Relaxed structures from a DFT study of As on Si's site near the interface of Si4O5N2 on Si(001)

They can include metastable forms and reference structures, such as a clean host or a free molecule. Learned potentials proposed many of the starting structures, and made any amorphous part.

A periodic cell (AsH6N22O54Si153, net moment 1 μB), relaxed in r2SCAN:
236
Lattice="11.5491 0 0 0 11.5491 0 -0.5436 -0.5228 28.8671" pbc="T T T"
O 10.928 7.263 0.176
O 3.304 11.331 0.334
O 0.407 11.355 0.327
Si 2.118 3.357 0.41
Si 10.315 11.433 0.524
O 5.002 6.041 0.592
Si 4.95 11.26 0.616
Si 9.373 3.813 0.653
Si 4.544 7.591 0.657
Si 5.166 3.287 0.778
O 1.665 4.811 0.957
Si 9.485 7.455 1.011
Si 2.264 7.816 1.065
Si 1.855 11.407 1.149
O 5.552 8.075 1.845
Si 9.562 1.783 1.86
Si 5.368 5.243 2.02
Si 9.557 9.592 1.97
Si 5.494 1.48 2.114
Si 1.84 1.882 2.216
Si 1.706 5.871 2.202
Si 9.341 5.538 2.251
Si 5.54 9.672 2.287
Si 1.819 9.562 2.478
Si 7.572 1.726 3.279
Si 11.366 1.908 3.42
Si 7.319 5.622 3.397
Si 7.614 9.665 3.397
Si 11.316 5.668 3.526
Si 3.703 1.766 3.607
Si 3.617 5.616 3.563
Si 11.316 9.514 3.554
Si 3.719 9.612 3.777
Si 7.475 3.672 4.726
Si 7.466 7.624 4.708
Si 7.561 -0.054 4.833
Si 11.346 -0.041 4.807
Si 3.682 3.711 4.926
Si 11.365 3.751 4.875
Si 3.691 7.563 4.917
Si 11.304 7.584 4.891
Si 3.643 -0.044 5.062
Si 5.647 -0.091 6.243
Si 9.454 -0.067 6.207
Si 1.732 3.709 6.249
Si 5.631 3.695 6.22
Si 9.392 3.73 6.164
Si 1.717 7.572 6.214
Si 5.631 7.591 6.214
Si 9.353 7.578 6.177
Si 1.662 -0.082 6.259
Si 9.399 5.654 7.548
Si 9.411 9.523 7.533
Si 1.709 1.807 7.623
Si 5.617 1.798 7.607
Si 9.43 1.828 7.581
Si 5.636 5.647 7.559
Si 1.733 5.654 7.587
Si 1.696 9.512 7.551
Si 5.6 9.515 7.572
Si 3.667 1.774 8.927
Si 3.687 5.652 8.92
Si 11.339 5.651 8.928
Si 3.632 9.519 8.884
Si 7.515 9.526 8.932
Si 11.337 9.51 8.908
Si 7.521 1.787 8.959
Si 11.346 1.801 8.962
Si 7.518 5.649 8.957
Si -0.192 -0.14 10.315
Si 3.646 -0.146 10.29
Si 7.506 -0.131 10.336
Si -0.189 3.715 10.297
Si 3.672 3.696 10.264
Si 7.507 3.705 10.286
Si -0.187 7.605 10.269
Si 3.648 7.613 10.256
Si 7.517 7.603 10.28
Si 1.758 3.67 11.635
Si 5.584 3.7 11.633
Si 9.424 3.659 11.619
Si 1.734 7.569 11.649
Si 9.45 7.618 11.624
Si 5.57 7.673 11.608
Si 1.749 -0.158 11.685
Si 5.548 -0.144 11.67
Si 9.442 -0.141 11.687
Si 9.468 5.627 12.839
Si 5.526 5.709 12.846
Si 5.551 1.772 13.017
Si 1.744 5.597 12.959
Si 1.734 1.765 13.056
Si 9.431 1.773 13.053
Si 1.792 9.468 13.07
Si 5.604 9.531 13.108
Si 9.436 9.501 13.068
Si 7.504 5.783 14.04
Si -0.227 5.439 14.24
Si 3.684 5.678 14.303
Si -0.197 1.708 14.432
Si 7.469 1.728 14.376
Si 3.663 1.815 14.431
Si -0.163 9.415 14.385
Si 3.7 9.456 14.518
Si 7.546 9.621 14.508
Si 7.318 3.862 15.277
Si -0.137 7.361 15.516
Si 7.519 7.549 15.595
Si 3.602 3.808 15.736
Si -0.197 -0.246 15.79
Si 3.726 -0.106 15.8
Si -0.274 3.609 15.822
Si 3.726 7.473 15.869
Si 7.614 -0.022 16.039
Si 9.059 3.848 16.735
Si 5.613 4.442 16.79
Si 9.48 7.071 16.769
Si 5.769 6.793 16.949
Si 1.675 6.866 16.907
Si 1.736 0.173 16.998
H 1.716 1.671 17.014
Si 1.691 4.365 17.047
Si 5.575 -0.062 17.286
N 9.281 5.414 17.404
Si 9.668 -0.071 17.455
O 8.299 2.741 17.76
O 1.359 7.817 18.213
O 5.368 10.09 18.191
O 6.036 3.94 18.333
N 5.641 1.33 18.392
N 9.772 7.612 18.407
O 9.448 10.206 18.441
O 10.24 1.073 18.513
O 1.97 3.701 18.53
O 6.271 6.95 18.51
Si 6.893 2.581 18.58
Si 9.7 5.985 18.94
Si 1.838 -0.076 19.325
Si 9.377 8.912 19.409
O 11.131 5.422 19.453
O 3.416 8.639 19.536
Si 4.427 9.914 19.53
N 3.553 -0.132 19.578
Si 1.807 8.348 19.664
Si 4.529 1.295 19.75
N 1.041 1.467 19.922
Si 7.133 7.03 19.885
Si 10.866 1.289 20.012
Si 1.915 3.018 20.004
N 7.793 8.632 20.008
N 1.18 9.965 20.004
O 7.386 2.291 20.084
N 8.486 5.897 20.118
N 3.481 2.502 20.532
O 1.359 7.081 20.664
O 10.367 9.004 20.743
O 7.556 -0.334 20.784
O 10.105 2.477 20.816
Si 0.448 5.679 20.81
O 5.405 9.676 20.797
O 10.634 -0.026 20.924
H 6.145 6.799 20.94
O 1.322 4.267 20.957
Si 7.01 9.715 21.058
Si 7.028 1.15 21.202
Si -0.087 10.154 21.152
N 5.351 1.109 21.299
Si 9.022 5.621 21.724
H 2.859 0.515 22.042
Si 3.869 1.577 22.027
N 10.755 5.851 22.025
Si 9.232 2.632 22.198
O 8.633 4.129 22.213
O 7.963 1.634 22.425
O 8.114 6.671 22.559
O 7.318 9.25 22.595
O 0.607 10.247 22.623
Si 7.252 7.798 23.318
O 10.196 2.334 23.438
O 5.668 7.399 23.379
O 3.984 1.989 23.597
Si 10.971 6.142 23.717
H 1.132 4.596 23.79
O 10.8 7.723 24.08
Si 1.078 10.792 24.102
O 2.585 -0.16 24.322
H 7.078 4.395 24.34
N 0.871 5.435 24.296
O 3.253 8.05 24.353
O 0.102 0.454 24.491
O 9.659 5.507 24.459
Si 4.742 7.502 24.701
Si 10.598 1.615 24.819
Si 3.633 0.973 24.857
N 7.87 7.746 24.92
N 0.916 9.427 25.116
N 7.13 4.955 25.18
Si 8.41 6.079 25.323
O 4.976 0.238 25.387
O 4.632 6.031 25.412
Si 10.932 8.731 25.352
O 9.833 9.908 25.463
O 9.354 0.942 25.633
Si 2.216 8.433 25.56
O -0.253 2.8 25.669
N 5.417 8.634 25.813
Si 1.351 5.474 25.959
Si 7.102 8.843 26.028
N 7.33 10.568 26.03
O 3.078 1.901 26.051
Si 5.762 5.139 26.188
O 1.814 7.007 26.225
O 2.503 4.41 26.347
Si 8.963 11.037 26.257
Si 5.967 -0.083 26.649
O 10.906 7.891 26.732
O 2.972 9.321 26.67
N 5.142 3.651 26.782
Si 3.445 3.228 26.933
N 0.003 5.203 27.016
N 8.893 6.129 26.956
As 10.814 3.491 27.247
Si 4.483 9.098 27.166
O 6.507 1.294 27.311
Si 10.486 6.488 27.438
O 6.321 5.997 27.464
O 7.485 8.372 27.543
Si 6.154 2.766 27.933
N 5.107 10.546 27.871
O 9.247 11.041 27.857
O 0.554 2.54 28.042
Si 7.65 6.791 27.957
O 4.438 7.884 28.215
O 7.587 3.397 28.414
N 3.172 2.854 28.616
H 1.138 7.461 28.59

A periodic cell (AsH6N22O54Si153, charge +1), relaxed in r2SCAN:
236
Lattice="11.5491 0 0 0 11.5491 0 -0.5436 -0.5228 28.8671" pbc="T T T"
O 10.904 7.313 0.163
O 0.425 11.33 0.29
O 3.311 11.313 0.324
Si 2.152 3.32 0.442
Si 10.335 11.388 0.472
Si 9.328 3.804 0.599
O 5.006 6.024 0.577
Si 4.543 7.574 0.646
Si 4.956 11.239 0.604
Si 5.188 3.275 0.774
O 1.598 4.752 0.972
Si 9.459 7.487 0.994
Si 2.266 7.785 1.053
Si 1.862 11.37 1.132
Si 9.629 1.753 1.802
O 5.568 8.06 1.821
Si 5.389 5.234 2.002
Si 9.561 9.602 1.971
Si 5.513 1.462 2.095
Si 1.869 1.835 2.222
Si 9.409 5.555 2.209
Si 1.722 5.844 2.196
Si 5.547 9.655 2.272
Si 1.827 9.532 2.466
Si 7.594 1.75 3.24
Si 11.395 1.903 3.412
Si 7.354 5.59 3.356
Si 7.619 9.668 3.383
Si 3.639 5.594 3.549
Si 11.352 5.662 3.534
Si 11.328 9.506 3.546
Si 3.736 1.746 3.608
Si 3.73 9.595 3.764
Si 7.503 3.668 4.718
Si 7.508 7.611 4.676
Si 11.365 -0.05 4.801
Si 7.6 -0.046 4.806
Si 3.7 3.697 4.918
Si 11.381 3.741 4.873
Si 3.707 7.547 4.902
Si 11.319 7.584 4.891
Si 3.667 -0.063 5.055
Si 5.678 -0.086 6.223
Si 9.477 -0.069 6.202
Si 1.751 3.701 6.245
Si 5.649 3.69 6.211
Si 9.412 3.723 6.165
Si 1.738 7.564 6.208
Si 5.659 7.57 6.186
Si 9.371 7.572 6.175
Si 1.684 -0.085 6.252
Si 9.415 5.649 7.549
Si 1.715 9.507 7.542
Si 5.636 9.507 7.544
Si 9.428 9.519 7.529
Si 1.727 1.801 7.62
Si 5.639 1.794 7.601
Si 9.448 1.823 7.582
Si 1.749 5.648 7.584
Si 5.658 5.641 7.552
Si 3.686 1.774 8.922
Si 3.705 5.649 8.915
Si 11.356 5.647 8.927
Si 3.661 9.517 8.864
Si 7.533 9.522 8.929
Si 11.356 9.507 8.903
Si 7.537 1.785 8.96
Si 11.365 1.798 8.962
Si 7.534 5.645 8.958
Si 3.668 7.614 10.247
Si 3.667 -0.15 10.281
Si -0.176 -0.143 10.314
Si 7.52 -0.134 10.336
Si -0.174 3.713 10.298
Si 3.689 3.695 10.263
Si 7.522 3.703 10.29
Si -0.172 7.604 10.268
Si 7.532 7.601 10.281
Si 1.774 3.672 11.636
Si 5.596 3.701 11.638
Si 9.44 3.659 11.623
Si 1.752 7.572 11.645
Si 9.465 7.619 11.625
Si 5.584 7.674 11.609
Si 1.767 -0.159 11.681
Si 5.562 -0.143 11.671
Si 9.457 -0.141 11.687
Si 9.482 5.629 12.843
Si 5.535 5.712 12.851
Si 5.56 1.773 13.023
Si 1.758 5.601 12.959
Si 1.748 1.765 13.056
Si 9.444 1.773 13.057
Si 1.806 9.47 13.071
Si 5.615 9.533 13.111
Si 9.449 9.503 13.071
Si 7.516 5.786 14.043
Si -0.212 5.448 14.245
Si 3.692 5.684 14.311
Si -0.182 1.713 14.437
Si 7.48 1.731 14.38
Si 3.671 1.818 14.44
Si -0.15 9.422 14.388
Si 3.711 9.462 14.524
Si 7.557 9.626 14.51
Si 7.326 3.866 15.28
Si -0.127 7.371 15.525
Si 7.527 7.555 15.596
Si 3.608 3.815 15.745
Si -0.187 -0.24 15.798
Si 3.73 -0.102 15.812
Si -0.263 3.618 15.827
Si 3.729 7.481 15.878
Si 7.62 -0.018 16.047
Si 9.068 3.858 16.739
Si 5.621 4.445 16.797
Si 9.486 7.084 16.775
Si 5.775 6.798 16.948
Si 1.677 6.884 16.93
Si 1.74 0.164 17.021
H 1.724 1.663 17.043
Si 1.697 4.378 17.059
Si 5.58 -0.057 17.297
N 9.289 5.426 17.405
Si 9.675 -0.057 17.462
O 8.307 2.754 17.766
O 1.352 7.839 18.236
O 5.367 10.097 18.203
O 6.044 3.945 18.341
N 5.65 1.335 18.405
N 9.773 7.625 18.417
O 10.246 1.103 18.506
O 1.971 3.708 18.54
O 6.274 6.959 18.51
O 9.458 10.223 18.456
Si 6.904 2.587 18.59
Si 9.703 5.995 18.942
Si 1.839 -0.07 19.356
Si 9.378 8.926 19.42
O 11.134 5.429 19.455
Si 4.424 9.922 19.542
N 3.557 -0.12 19.595
O 3.407 8.653 19.555
Si 1.799 8.363 19.693
Si 4.538 1.305 19.761
N 1.043 1.476 19.939
Si 7.133 7.037 19.883
Si 10.865 1.314 20.009
Si 1.92 3.026 20.014
N 7.794 8.639 20.015
O 7.407 2.29 20.091
N 8.484 5.899 20.119
N 1.183 9.98 20.069
N 3.486 2.511 20.543
O 1.351 7.087 20.685
O 7.557 -0.334 20.805
O 10.13 2.5 20.844
Si 0.448 5.681 20.812
O 10.358 9.022 20.766
O 5.402 9.681 20.809
O 10.596 -0.006 20.897
H 6.147 6.804 20.939
O 1.326 4.275 20.969
Si 7.006 9.716 21.067
Si 7.041 1.155 21.214
Si -0.118 10.192 21.179
N 5.362 1.129 21.314
Si 9.013 5.614 21.72
Si 3.876 1.591 22.034
N 10.748 5.835 22.027
H 2.879 0.517 22.059
Si 9.246 2.638 22.219
O 8.63 4.128 22.233
O 7.986 1.629 22.437
O 8.103 6.655 22.57
O 7.303 9.237 22.605
O 0.497 10.375 22.685
Si 7.227 7.781 23.31
O 5.64 7.382 23.37
O 10.202 2.354 23.485
O 3.971 2.014 23.608
Si 10.957 6.127 23.71
H 1.169 4.612 23.781
O 10.808 7.716 24.052
Si 1.01 10.87 24.164
O 2.533 -0.117 24.335
H 7.064 4.383 24.323
N 0.84 5.403 24.322
O 3.208 8.033 24.346
O 9.654 5.512 24.479
O 0.089 0.547 24.69
Si 4.701 7.483 24.681
Si 3.601 0.996 24.857
Si 10.477 1.641 24.898
N 7.837 7.722 24.921
N 0.877 9.455 25.122
N 7.115 4.93 25.173
Si 8.386 6.064 25.317
Si 10.901 8.735 25.311
O 4.934 0.244 25.39
O 4.6 6.008 25.392
O 9.789 9.901 25.397
Si 2.175 8.448 25.547
O 9.21 0.91 25.598
N 5.373 8.608 25.8
O 10.912 2.885 25.856
Si 1.328 5.481 25.971
Si 7.054 8.811 26.018
N 7.28 10.53 26.018
O 3.038 1.92 26.056
Si 5.738 5.126 26.163
O 1.758 7.023 26.223
Si 8.907 10.993 26.221
O 2.472 4.424 26.392
Si 5.935 -0.103 26.632
O 10.851 7.899 26.696
O 2.94 9.324 26.66
N 5.121 3.637 26.763
Si 3.426 3.232 26.94
N 8.861 6.105 26.963
N -0.019 5.222 27.065
Si 4.448 9.085 27.151
O 6.498 1.271 27.295
Si 10.443 6.52 27.431
As 10.854 3.557 27.46
O 6.291 5.974 27.452
O 7.442 8.352 27.538
O 9.251 10.99 27.814
Si 6.128 2.741 27.893
N 5.09 10.526 27.857
O 0.612 2.524 28.024
Si 7.61 6.776 27.951
O 4.406 7.87 28.199
O 7.583 3.381 28.366
N 3.186 2.853 28.628
H 1.141 7.433 28.578

A periodic cell (AsH6N22O54Si153, charge +1), relaxed in HSE06:
236
Lattice="11.5491 0 0 0 11.5491 0 -0.5436 -0.5228 28.8671" pbc="T T T"
O 10.874 7.354 0.136
Si 9.441 4.092 0.186
O 0.417 11.138 0.325
Si 2.091 3.853 0.391
O 3.281 11.232 0.383
O 5.156 6.052 0.554
Si 4.577 7.56 0.631
Si 4.93 11.247 0.636
Si 10.332 11.208 0.566
O 9.743 2.616 0.727
Si 5.136 3.352 0.703
O 1.512 2.512 1.047
Si 9.429 7.452 0.984
Si 2.286 7.567 1.019
Si 1.836 11.13 1.189
O 5.563 8.073 1.816
Si 9.634 1.487 1.943
Si 5.441 1.515 2.045
Si 5.45 5.241 1.988
Si 1.805 5.55 2.041
Si 9.542 9.486 2.038
Si 9.412 5.491 2.12
Si 5.545 9.652 2.299
Si 1.705 1.529 2.379
Si 1.828 9.277 2.476
Si 7.552 1.666 3.233
Si 7.405 5.52 3.343
Si 11.396 5.474 3.398
Si 7.604 9.601 3.429
Si 3.672 5.542 3.503
Si 3.682 1.727 3.593
Si 11.307 1.69 3.604
Si 11.332 9.354 3.574
Si 3.721 9.525 3.772
Si 7.503 3.593 4.71
Si 7.513 7.528 4.683
Si 11.346 7.394 4.838
Si 7.559 11.447 4.831
Si 11.369 3.645 4.882
Si 3.692 3.664 4.908
Si 3.711 7.474 4.897
Si 11.342 11.299 4.912
Si 3.64 11.439 5.035
Si 5.647 3.637 6.201
Si 1.747 3.655 6.245
Si 9.401 3.662 6.172
Si 1.74 7.473 6.198
Si 5.661 7.486 6.187
Si 9.395 7.462 6.151
Si 5.643 11.392 6.231
Si 9.43 11.378 6.245
Si 1.692 11.38 6.289
Si 5.62 9.432 7.544
Si 9.42 9.412 7.535
Si 1.726 1.747 7.618
Si 5.627 1.738 7.594
Si 9.449 1.755 7.584
Si 1.751 5.585 7.601
Si 5.654 5.575 7.566
Si 9.407 5.578 7.565
Si 1.723 9.417 7.551
Si 3.683 1.727 8.925
Si 3.705 5.597 8.932
Si 11.353 5.599 8.937
Si 3.661 9.446 8.879
Si 7.523 9.444 8.929
Si 11.356 9.452 8.903
Si 7.533 1.731 8.953
Si 11.366 1.752 8.963
Si 7.528 5.592 8.973
Si 3.69 3.645 10.272
Si 7.522 3.648 10.293
Si -0.171 3.667 10.302
Si 7.524 7.548 10.302
Si -0.172 7.561 10.278
Si 3.668 7.562 10.271
Si 3.666 11.349 10.28
Si -0.172 11.359 10.311
Si 7.524 11.359 10.324
Si 1.775 3.64 11.641
Si 9.443 3.624 11.625
Si 5.6 3.659 11.642
Si 5.582 7.638 11.63
Si 9.466 7.593 11.635
Si 1.769 -0.191 11.685
Si 5.567 -0.181 11.667
Si 9.46 -0.174 11.684
Si 1.749 7.544 11.663
Si 9.488 5.6 12.842
Si 5.539 5.671 12.854
Si 5.568 1.737 13.026
Si 1.762 5.572 12.965
Si 1.754 1.739 13.06
Si 9.45 1.743 13.059
Si 1.805 9.451 13.088
Si 5.62 9.51 13.122
Si 9.454 9.483 13.083
Si 7.521 5.766 14.034
Si -0.206 5.439 14.249
Si 3.699 5.659 14.311
Si -0.175 1.708 14.441
Si 7.489 1.714 14.385
Si 3.678 1.803 14.441
Si -0.15 9.426 14.415
Si 3.717 9.453 14.534
Si 7.564 9.623 14.523
Si 7.338 3.855 15.28
Si -0.116 7.363 15.532
Si 7.536 7.538 15.579
Si -0.177 -0.219 15.825
Si 3.741 -0.104 15.824
Si -0.255 3.62 15.829
Si 3.619 3.801 15.751
Si 3.745 7.461 15.865
Si 7.637 -0.012 16.069
Si 9.076 3.865 16.741
Si 5.635 4.444 16.794
Si 9.489 7.077 16.769
Si 5.79 6.796 16.943
Si 1.699 6.878 16.925
Si 1.758 0.2 17.031
H 1.747 1.7 17.018
Si 1.709 4.376 17.06
Si 5.591 -0.03 17.315
N 9.291 5.429 17.417
Si 9.696 -0.004 17.506
O 8.311 2.759 17.759
O 1.411 7.847 18.228
O 5.367 10.13 18.218
O 6.056 3.957 18.339
N 5.669 1.358 18.424
N 9.759 7.64 18.405
O 1.967 3.722 18.549
O 6.291 6.994 18.498
O 9.505 10.248 18.459
O 10.232 1.149 18.584
Si 6.92 2.609 18.602
Si 9.691 6.019 18.949
Si 1.853 -0.029 19.368
Si 9.4 8.95 19.412
O 11.121 5.459 19.466
N 3.571 -0.077 19.616
O 3.432 8.691 19.585
Si 4.438 9.967 19.561
Si 1.827 8.389 19.685
Si 4.556 1.345 19.778
Si 7.139 7.096 19.877
N 1.05 1.504 19.972
Si 1.924 3.058 20.029
N 7.81 8.696 20.007
Si 10.875 1.337 20.085
O 7.44 2.342 20.103
N 8.475 5.948 20.13
N 1.202 10.005 20.052
N 3.493 2.548 20.554
O 1.362 7.12 20.675
O 10.393 9.026 20.747
O 7.581 -0.264 20.819
Si 0.445 5.727 20.809
O 5.431 9.746 20.817
O 10.607 -0.013 20.912
H 6.144 6.883 20.931
O 10.2 2.482 21.032
O 1.323 4.32 20.971
Si 7.035 9.784 21.059
Si 7.074 1.224 21.236
Si -0.091 10.198 21.169
N 5.391 1.202 21.324
Si 9.007 5.675 21.73
Si 3.902 1.643 22.045
N 10.74 5.923 22.016
H 2.933 0.546 22.078
O 8.652 4.188 22.257
Si 9.267 2.7 22.364
O 7.998 1.688 22.484
O 8.09 6.717 22.576
O 7.347 9.314 22.593
O 0.54 10.406 22.664
O 5.637 7.517 23.349
Si 7.232 7.87 23.303
O 3.986 2.077 23.616
H 1.221 4.804 23.712
Si 10.941 6.254 23.688
O 10.092 2.537 23.753
O 10.782 7.837 24.042
Si 0.996 10.951 24.139
O 2.505 -0.014 24.334
H 7.082 4.471 24.27
N 0.833 5.544 24.281
O 3.211 8.17 24.322
O 9.658 5.624 24.471
O 0.042 0.613 24.618
Si 4.695 7.601 24.656
Si 3.591 1.072 24.863
N 7.825 7.818 24.917
Si 10.523 1.723 25.081
N 7.104 5.036 25.106
N 0.864 9.557 25.12
O 4.583 6.108 25.32
Si 8.374 6.162 25.289
Si 10.887 8.841 25.314
O 4.896 0.295 25.423
O 9.772 9.996 25.441
Si 2.178 8.571 25.526
O 9.281 0.99 25.823
N 5.365 8.687 25.813
Si 1.318 5.626 25.918
O 3.025 2.017 26.049
Si 7.046 8.896 26.031
Si 5.726 5.231 26.084
N 7.274 10.617 26.062
O -0.348 2.746 26.169
O 1.775 7.146 26.194
O 2.435 4.533 26.315
Si 8.908 11.047 26.337
O 2.942 9.428 26.647
Si 5.908 -0.038 26.66
N 5.097 3.743 26.678
O 10.843 7.995 26.689
Si 3.411 3.368 26.868
N 8.84 6.191 26.935
N -0.021 5.369 27.004
Si 4.433 9.152 27.164
O 6.447 1.358 27.286
O 6.264 6.087 27.366
Si 10.413 6.617 27.398
O 7.434 8.422 27.545
As -0.384 3.71 27.653
Si 6.105 2.859 27.807
Si 7.586 6.84 27.922
N 5.072 10.581 27.888
O 9.213 10.907 27.928
O 7.562 3.562 28.13
O 4.349 7.941 28.216
N 3.106 3.107 28.565
H 1.174 7.309 28.556

A periodic cell (AsH6N22O54Si153, net moment 1 μB), relaxed in HSE06:
236
Lattice="11.5491 0 0 0 11.5491 0 -0.5436 -0.5228 28.8671" pbc="T T T"
O 10.929 7.245 0.171
Si 2.125 3.362 0.416
O 3.296 11.321 0.352
O 0.398 11.352 0.353
Si 10.309 11.427 0.545
O 5.011 6.048 0.615
Si 4.941 11.255 0.624
Si 9.365 3.797 0.668
Si 4.546 7.593 0.683
Si 5.159 3.295 0.783
O 1.68 4.806 0.986
Si 9.49 7.444 1.004
Si 2.266 7.807 1.097
Si 1.849 11.401 1.164
Si 9.558 1.773 1.884
O 5.556 8.08 1.866
Si 5.367 5.246 2.037
Si 9.56 9.58 1.98
Si 5.486 1.482 2.116
Si 1.842 1.879 2.22
Si 1.708 5.863 2.229
Si 9.337 5.534 2.257
Si 5.538 9.675 2.301
Si 1.817 9.56 2.496
Si 7.564 1.722 3.288
Si 11.368 1.906 3.43
Si 7.319 5.621 3.41
Si 7.616 9.662 3.405
Si 11.31 5.663 3.538
Si 3.702 1.766 3.615
Si 3.619 5.616 3.582
Si 11.313 9.509 3.568
Si 3.719 9.614 3.791
Si 7.476 3.668 4.734
Si 7.466 7.624 4.716
Si 7.561 -0.057 4.84
Si 11.347 -0.043 4.814
Si 3.684 3.708 4.937
Si 11.365 3.747 4.885
Si 3.692 7.565 4.929
Si 11.303 7.58 4.901
Si 3.644 -0.041 5.072
Si 5.649 -0.092 6.25
Si 9.455 -0.067 6.212
Si 5.634 3.692 6.228
Si 9.391 3.726 6.171
Si 1.717 7.571 6.222
Si 5.633 7.591 6.223
Si 9.351 7.577 6.185
Si 1.661 -0.083 6.264
Si 1.733 3.708 6.256
Si 9.412 9.523 7.536
Si 1.71 1.805 7.627
Si 5.62 1.795 7.613
Si 9.431 1.826 7.587
Si 5.638 5.646 7.563
Si 1.734 5.652 7.592
Si 9.4 5.651 7.552
Si 1.697 9.512 7.554
Si 5.601 9.515 7.578
Si 3.668 1.773 8.928
Si 11.339 5.65 8.93
Si 3.688 5.651 8.923
Si 3.633 9.519 8.886
Si 7.517 9.526 8.934
Si 11.338 9.511 8.91
Si 7.523 1.784 8.963
Si 11.348 1.8 8.965
Si 7.519 5.648 8.96
Si -0.19 -0.141 10.316
Si 3.648 -0.147 10.292
Si 7.509 -0.133 10.339
Si -0.186 3.715 10.296
Si 3.674 3.695 10.263
Si 7.51 3.704 10.286
Si -0.186 7.606 10.268
Si 3.648 7.613 10.256
Si 7.519 7.604 10.281
Si 1.761 3.671 11.632
Si 5.586 3.698 11.629
Si 9.427 3.659 11.617
Si 1.735 7.57 11.647
Si 9.452 7.621 11.621
Si 5.571 7.675 11.605
Si 1.75 -0.158 11.686
Si 5.551 -0.146 11.669
Si 9.445 -0.141 11.687
Si 9.473 5.629 12.832
Si 5.527 5.707 12.835
Si 5.553 1.772 13.013
Si 9.434 1.775 13.05
Si 1.747 5.599 12.954
Si 1.737 1.767 13.052
Si 1.793 9.468 13.069
Si 5.606 9.53 13.106
Si 9.438 9.501 13.067
Si 7.505 5.784 14.025
Si -0.223 5.442 14.234
Si 3.689 5.676 14.293
Si -0.194 1.713 14.426
Si 7.472 1.728 14.37
Si 3.666 1.815 14.424
Si -0.161 9.417 14.383
Si 3.702 9.454 14.512
Si 7.547 9.623 14.504
Si 7.323 3.866 15.264
Si -0.133 7.361 15.514
Si 7.523 7.544 15.579
Si 3.605 3.809 15.724
Si -0.197 -0.239 15.782
Si 3.723 -0.105 15.79
Si -0.273 3.616 15.812
Si 3.735 7.466 15.856
Si 7.612 -0.019 16.034
Si 9.059 3.853 16.726
Si 5.616 4.443 16.773
Si 9.479 7.064 16.759
Si 5.779 6.791 16.939
Si 1.686 6.862 16.893
Si 1.735 0.19 16.985
H 1.716 1.689 16.979
Si 1.695 4.366 17.033
Si 5.567 -0.055 17.28
Si 9.667 -0.065 17.446
N 9.286 5.414 17.402
O 8.291 2.739 17.736
O 1.387 7.809 18.203
O 5.362 10.103 18.185
O 6.033 3.937 18.312
N 5.631 1.338 18.378
N 9.759 7.617 18.392
O 9.446 10.207 18.42
O 10.237 1.071 18.51
O 1.968 3.706 18.517
O 6.286 6.954 18.496
Si 6.888 2.581 18.561
Si 9.698 5.996 18.936
Si 1.839 -0.065 19.312
Si 9.377 8.92 19.395
O 11.127 5.442 19.454
O 3.423 8.65 19.537
Si 4.427 9.928 19.525
N 3.551 -0.12 19.565
Si 4.525 1.307 19.737
Si 1.818 8.352 19.652
N 1.04 1.474 19.907
Si 7.139 7.044 19.875
Si 10.868 1.287 20.006
Si 1.912 3.027 19.991
N 7.797 8.646 20.002
N 1.189 9.97 19.987
O 7.387 2.284 20.059
N 8.489 5.914 20.118
N 3.474 2.506 20.523
O 1.363 7.091 20.655
O 10.378 9.011 20.717
O 7.554 -0.328 20.8
O 10.108 2.461 20.826
Si 0.45 5.694 20.803
O 5.408 9.691 20.787
O 10.649 -0.03 20.912
O 1.32 4.28 20.941
H 6.145 6.817 20.927
Si 7.009 9.72 21.056
Si -0.075 10.153 21.137
Si 7.022 1.16 21.188
N 5.346 1.123 21.279
Si 9.027 5.633 21.722
H 2.862 0.512 22.031
Si 3.867 1.578 22.014
N 10.76 5.87 22.023
Si 9.228 2.633 22.198
O 8.653 4.136 22.198
O 7.943 1.658 22.413
O 8.105 6.67 22.557
O 7.308 9.243 22.588
O 0.614 10.244 22.61
Si 7.241 7.796 23.315
O 5.659 7.402 23.38
O 10.166 2.323 23.454
O 3.991 1.98 23.585
Si 10.969 6.149 23.717
H 1.154 4.622 23.768
O 10.796 7.724 24.095
Si 1.072 10.791 24.093
O 2.569 -0.142 24.313
H 7.087 4.384 24.349
N 0.865 5.435 24.296
O 9.652 5.515 24.446
O 3.255 8.042 24.359
O 0.079 0.438 24.479
Si 4.742 7.497 24.708
Si 3.632 0.975 24.85
Si 10.581 1.598 24.826
N 7.856 7.745 24.917
N 0.918 9.425 25.109
N 7.136 4.953 25.181
Si 8.408 6.084 25.314
O 4.962 0.223 25.39
O 4.645 6.027 25.414
Si 10.937 8.728 25.366
O 9.828 9.891 25.499
O 9.347 0.92 25.647
Si 2.215 8.427 25.56
O -0.273 2.775 25.684
N 5.41 8.626 25.826
O 3.093 1.913 26.041
Si 1.351 5.471 25.955
Si 7.094 8.838 26.034
N 7.321 10.562 26.046
Si 5.772 5.137 26.191
O 1.813 7.002 26.221
O 2.506 4.412 26.341
Si 8.955 11.023 26.282
Si 5.95 -0.092 26.654
O 10.927 7.882 26.74
O 2.968 9.308 26.674
N 5.147 3.656 26.79
Si 3.45 3.234 26.932
N 8.902 6.135 26.944
N 0.003 5.191 27.006
As 10.82 3.487 27.25
Si 4.475 9.09 27.178
O 6.477 1.287 27.315
Si 10.493 6.48 27.434
O 6.334 5.991 27.466
O 7.486 8.364 27.542
Si 6.146 2.76 27.94
Si 7.662 6.787 27.949
N 5.094 10.539 27.879
O 9.236 11.036 27.881
O 0.556 2.557 28.053
O 4.426 7.889 28.24
O 7.582 3.368 28.431
N 3.174 2.861 28.614
H 1.146 7.439 28.619
